DFT results

## rocksalt CaS, Ca-site Na
r2SCAN with HSE06 band edges results
remark: further charges may be stable
E_ZPL (electron capture, initial charge 0): 3.04 eV

## rhombohedral AuScO2(11-20) surface [No. 166], top layer AuScO2, then AuScO2
DFT-r2SCAN results
perpendicular relaxation of the outermost oxygen atoms away from the slab's central plane: -0.06 Å
perpendicular relaxation of the outermost scandium atoms away from the slab's central plane: -0.18 Å
perpendicular relaxation of the outermost gold atoms away from the slab's central plane: -0.10 Å

## orthorhombic Ba2BiInS5 [No. 36], Ba-site K, site 4a at 0 0.13 0.37, in the growth that favours it most
r2SCAN+rVV10 with HSE06 band edges results
remark: further charges may be stable
formation energy at the VBM for charge state +1: 0.70 eV
formation energy at the VBM for charge state -1: 1.20 eV

## aphthitalite (K1.5Na0.5SO4), (11-20) slab, top layer 2 O, then K3NaS2O4, from the bulk band edges
DFT-r2SCAN results
conduction band minimum below the vacuum level: 0.48 eV